We ran VASP (PBEsol) on silicon (dopant: gallium, concentration: 10^20.7 atoms/cm³, growth temperature: 875 °C) and found that its thermal ionisation energy of the acceptor is 0.0362 eV and its supersaturation expressed as a chemical potential difference is 0.380 eV. When CuZn2Te3 (space group Cmc2_1, no. 36) is calculated with PBE, the ΔHf is -0.28 eV per atom. We ran r²SCAN+D4 on ordered HfNI0.5Cl0.5 (space group P2_1/m, no. 11) and found that its magnetic moment is 0.00 Bohr magnetons per atom. As measured, WC (P-6m2) has a density of 15.63 g/cm³ (hexagonal) and a cohesive energy of 376 kcal/mol. We ran r2SCAN on hexagonal WC (space group P-6m2) and found that its D_calc is 15.61 g/cc, its energy of cohesion is 7.97 eV per atom and its density of states at the Fermi level is 0.136 per eV per atom. When KAgBr2 (space group P3m1, no. 156) is calculated with r²SCAN+rVV10, the magnetic moment is 0.00 Bohr magnetons per atom. We ran r2SCAN on dipotassium molybdate (K2MoO4) (space group C2/m, no. 12) and found that its magnetic moment is 0.00 Bohr magnetons per atom. We ran r²SCAN+rVV10 on ordered ThSn0.5Si1.5 (space group Imm2, no. 44) and found that its magnetic moment is 0.00 Bohr magnetons per atom. We ran r2SCAN on Ta2In2C (space group P-3m1, no. 164) and found that its magnetic moment is 0.00 Bohr magnetons per atom. When the (001) surface of AgCuAl2Te4 (space group P-4m2) is calculated with HSE06, with the vacuum from r²SCAN+rVV10, the ionization potential from the HSE06 hybrid functional is 4.77 eV and the HSE06 electron affinity of the most stable surface is 3.05 eV. When CsCuO (space group I4/mmm) is calculated with r²SCAN+rVV10, the D_calc is 4.95 g/cc and the energy of cohesion is 3.68 eV per atom. When InAs on +0.25%-strained AlIn3As4 (cation first) is calculated with PBEsol, the absolute barrier strain is 1.45 %. We ran our DFT code (r²SCAN) on WSe2:As (N_As = 10^18.8 cm⁻³, T_growth = 1025 °C, anion share = 0.25) (remark: an upper limit) and found that its log10 of the compensating charge density in e/cm³ is 12. When NdZnGa (space group P6_3mc, no. 186) is calculated with r2SCAN, the volume per atom is 21.8 Å^3/atom. When Ti–VO–Sc complex (threefold O site) in HfO2 at Δμ(O) = −1.6 eV is calculated with VASP (HSE06 single points, Freysoldt) (remark: Fermi level 2 eV below the conduction edge), the formation energy of the defect is 2.69 eV. When the Pd(100) surface kept at 320 K and dosed with gold at 0.05 ML/s is calculated with PBE, the step-descent barrier is 0.502 eV. When CsIrPtSb2 (space group I-4m2, no. 119) is calculated with r²SCAN+rVV10, the magnetic moment is 0.00 Bohr magnetons per atom.